compound & symmetry & case & method & remark & core-level As 3d binding-energy shift (relative to the perfect crystal) [eV] \\
\hline
zinc blende GaAs & No. 216 & beryllium-oxygen pair (Be$_{Ga}$–O$_{As}$), charge 0, atom: As with 1 Be at 2.21 Å and 3 Ga at 2.45 to 2.46 Å, 2.2 Å from the defect & PBEsol ΔSCF on r²SCAN geometries & such values missed their lab check; one k-point can split like atoms by about 0.3 eV & -0.16 \\
CuAu-I ordered GaInAs$_{2}$ & No. 115 & gallium-site ruthenium (Ru$_{Ga}$), In and Ga in alternate (001) planes (the real alloy is mostly random), charge +1, atom: As with 1 Ru at 2.37 Å, 1 Ga at 2.53 Å and 2 In at 2.67 Å, 2.4 Å from the defect & PBEsol ΔSCF on r²SCAN geometries & such values missed their lab check; one k-point can split like atoms by about 0.3 eV & 0.23 \\